Computed values

* gaseous Mg(SH)2⁺, doublet, cation of: bis(sulfanyl)magnesium: ωB97X-D3(BJ) Mg-S distance (center to ligand) 2.312 Å, S-Mg-S angle 81 degrees
* gaseous Mg(SH)2, name: bis(sulfanyl)magnesium: ωB97X-D3(BJ) Mg-S distance (center to ligand) 2.275 Å, S-Mg-S angle 180 degrees
* gaseous Mg(SH), name: (sulfanyl)magnesium: ωB97X-D3(BJ) Mg-S distance 2.307 Å